the gas-phase dissociative electron attachment e⁻ + GeOBr → GeBr + O⁻
functional: r²SCAN-D4//ωB97X-D3(BJ)
remark: not checked against measurements
thermochemical threshold E_th(0 K): 2.83 eV

C6H6* → c-[CCHCHCHCHCH]* + H* step on the Ru(10-11) slab
functional: RPBE//rev-vdW-DF2
remark: not checked against measurements
ΔE_rxn (species adsorbed separately): -0.03 eV